Calculated properties

1. MoGaO4 (space group I41md), neutral hydrogen in an interstitial position, 36 atoms/cell: DFT-r2SCAN theoretical largest energy gap near the Fermi level 0.411 eV, theoretical energy gap between occupied and unoccupied states 0.230 eV